{"formula": "ordered Sn0.375Ge0.0625Si0.5625", "sg": "Cm", "case": "neutral Si monovacancy (site 7 of 9), 48-atom cell, from the pure elements", "xc": "optPBE-vdW", "remark": "doubtful: it includes the strain energy of another functional's geometry", "defect formation energy [eV]": -0.81}